Compound & Symmetry & System & Theory & Remark & Formation energy E_f [eV] \\
\hline
La2CoGe2 & C2/m & neutral missing La atom (V_La) (11-fold site), vs. pure elements, 30 atoms/cell & BEEF-vdW & doubtful: it includes the strain energy of another functional's geometry & 3.90 \\